Q: What does PBEsol give for In2Ga2AlAs5 [I-4m2]?
A: The average volume per atom is 25 Å^3/atom.

Task: estimate the HISS result for Pd4Ni2Pt3 [Fmm2] (remark: doubtful).
Answer: average volume per atom 14 Å^3/atom